{"compound": "MgSiO3(100) surface", "space_group": "C2/m", "system": "6.2 Å film", "experiment": "bulk MgSiO3 (enstatite, Pbca): band gap = 8.8 eV (300 K, normal-incidence specular reflectance)", "method": "LDA", "calculated band-gap energy [eV]": 4.88}
{"compound": "Sb2Te3", "space_group": "R-3m", "system": "sheet, 1 layer", "method": "PBEsol+D3(BJ)", "ionisation energy [eV]": 4.79}